Task: estimate the r2SCAN meta-GGA result for Nb1 O8 Ti2 W1 (Cm) (remark: doubtful: the cell and its end members may not have kept one structure).
Answer: energy of mixing from WTiO4 and NbTiO4 in the Cm structure -18.87 meV/atom